Simulation summary

1. trigonal Al₉Sc₂Zr (space group P3̄m1): LDA (remark: doubtful) formation energy referenced to the Pm3̄m phases of ScAl₃ and ZrAl₃ -2.895 meV per atom